Computed values

| formula | symmetry | case | method | remark | E_surf [J/m^2] |
|---|---|---|---|---|---|
| PtTe(101) surface | P4₂/mmc | 13.6 Å thick film | HISS+SOC | doubtful: it includes the strain energy of another functional's geometry | 0.68 |